Computed values

Task: estimate the rev-vdW-DF2 result for Nb5N6 (P63/mcm).
Answer: shortest Nb-Nb interatomic distance 2.932 angstrom, shortest N-N interatomic distance 2.653 angstrom and shortest nitrogen-niobium distance 2.140 angstrom

Q: What does DFT (r2SCAN) give for the Σ19 (331)[1-10] symmetric tilt grain boundary in bcc Nb?
A: The shortest Nb-Nb contact is 2.52 angstrom.